{"compound": "AuAgN2O6", "space_group": "P2", "method": "DFT-HSE06", "volume [Å³ per atom]": 14.8}
{"compound": "SnNiPd6", "space_group": "P4/mmm", "method": "DFT-r2SCAN", "volume [Å³ per atom]": 15.0}
{"compound": "Ga2InPtLa", "space_group": "P4/nmm", "method": "r2SCAN+D3(BJ)", "volume [Å³ per atom]": 21.2}
{"compound": "Cu2Pt3Fe", "space_group": "Cmmm", "method": "DFT-PBEsol", "volume [Å³ per atom]": 13.3}